Computed values

tetragonal Au2AgAl (100) surface (P4/mmm), terminated by half a plane of Au over AgAl | r2SCAN | outward displacement of the outermost Au atoms relative to the slab centre: -0.04 Å
tetragonal CrTaF6 (I4/mmm) | r2SCAN | volume per atom: 17.2 Å³ per atom
beta-Si3N4, missing silicon atom | r2SCAN (remark: v_Si can rearrange into a lower defect) | trap level E_t − E_v (−/0): 0.64 eV | trap level E_t − E_v (2−/−): 1.14 eV | trap level E_t − E_v (3−/2−): 2.12 eV
hexagonal YPtAs (10-14) surface (P63/mmc), terminated by PtAs over PtAs and 4 Y | r2SCAN | outward displacement of the outermost As atoms relative to the slab centre: -0.04 Å | outward displacement of the outermost Pt atoms relative to the slab centre: -0.49 Å
quartz-type BAsO4 (P3121), Si on As's site, in the growth that favours it most | r2SCAN with HSE06 band edges (remark: further charges may be stable) | defect formation energy at mid-gap: 0.64 eV
apatite-type Sr5V3O12F, oxygen-on-fluorine antisite defect | r2SCAN with HSE06 band edges (remark: further charges may be stable) | trap level E_t − E_v (−/0): 2.80 eV | trap depth E_c − E_t (−/0): 2.87 eV
orthorhombic Fe5Ir (110) surface (Cmmm), terminated by Fe over Fe, Fe and Ir | r2SCAN | workfunction: 3.89 eV
FexPb1−xPt3 (x = 0.75) (Pm-3m), randomly mixed alloy | r2SCAN | average sphere-integrated spin moment magnitude per Fe atom: 3.64 μ_B | average sphere-integrated spin moment magnitude per Pt atom: 0.11 μ_B
zircon-type HfSiO4, oxygen-site chlorine, in the growth that favours it most | r2SCAN with HSE06 band edges | defect formation energy of the +1 charge state for E_F at the valence band edge: -1.11 eV | defect formation energy of the 0 charge state for E_F at the valence band edge: 4.20 eV | defect formation energy of the -1 charge state for E_F at the valence band edge: 8.96 eV
cubic ordered Cd0.75Zn0.25Te (P-43m), cadmium-site indium | HSE06 | trap level E_t − E_v (0/+): 1.70 eV | trap depth E_c − E_t (0/+): 0.01 eV
tetragonal Ca5Zn2In (101) surface (I4/mcm), terminated by half a plane of Ca over Ca and Zn | r2SCAN | isotropic surface stress f (tensile positive): 0.4 N/m
CuGaOS (P21/c), Mg on Cu's site | HSE06 | trap level E_t − E_v (0/+): 1.31 eV | trap depth E_c − E_t (0/+): 0.03 eV
hexagonal SrTa4O11 (11-20) surface (P6322), terminated by 2 O over half a plane of O, 2 Ta, TaO2 and 2 O | r2SCAN | outward displacement of the outermost O atoms relative to the slab centre: -0.08 Å
CuInHfS4 (Imma), Cu vacancy, in the growth that favours it most | r2SCAN with HSE06 band edges | defect formation energy at mid-gap: 0.33 eV
orthorhombic Mg2GeO4 (Pnma), missing magnesium atom, site 4a at 0 0 0, in the growth that favours it most | r2SCAN with HSE06 band edges | defect formation energy of the +3 charge state for E_F at the valence band edge: 3.42 eV | defect formation energy of the +2 charge state for E_F at the valence band edge: 3.52 eV | defect formation energy of the -1 charge state for E_F at the valence band edge: 5.68 eV | defect formation energy of the -2 charge state for E_F at the valence band edge: 8.31 eV
wurtzite MgTe (21-30) surface, terminated by MgTe over MgTe | r2SCAN+rVV10 | outward displacement of the outermost Mg atoms relative to the slab centre: -0.62 Å | outward displacement of the outermost Te atoms relative to the slab centre: 0.18 Å